Computed values

compound & symmetry & method & remark & E_mix (ref. CuCl and CuBr, both P63mc) [meV per atom] \\
\hline
monoclinic BrClCu2 & Cm & DFT (r2SCAN) & doubtful: it includes the strain energy of another functional's geometry & 2.618 \\